| Crystal | Symmetry | Case | Theory | Frequency below which heat is carried in 100 nm grains (50%) [cm-1] | Frequency below which heat is carried in 100 nm grains (90%) [cm-1] |
|---|---|---|---|---|---|
| HgZn3Se4 | Pmn21 | at 300 K | r²SCAN+rVV10 | 60 | 111 |
| IrTe6Cl3 | R-3c, No. 167 | at 300 K | r²SCAN+rVV10 | 38 | 96 |